[a test of r²SCAN's magnetic order (no splitting calculated)] CuFeSe2 (P-42m): HSE06-calculated average altermagnetic (AM) splitting of opposite-spin bands = 0.000 eV
[r²SCAN+rVV10] orthorhombic In2SrSe4 (Cccm, #66): total magnetic moment per atom = 0.00 μB per atom